Computed values

According to r2SCAN + spin-orbit coupling, PbNaCsCl6 (P312) has a r2SCAN gap with SOC of 2.25 eV.
At the r²SCAN level, MnV3Nb2 (P63/mmc) shows a V quadrupolar coupling constant CQ (absolute value) of 0.637 MHz, a highest nuclear quadrupole resonance frequency of vanadium of 0.128 MHz, a principal EFG component Vzz at the Mn site of -0.89 ×10²¹ V/m², a ηQ(Mn) of 0.09, a Mn quadrupolar coupling constant CQ (absolute value) of 7.11 MHz and a highest nuclear quadrupole resonance frequency of manganese of 2.13 MHz.